{"compound": "BAlPSb", "space_group": "Pmm2", "method": "PBEsol", "volume [Å³/atom]": 18.6}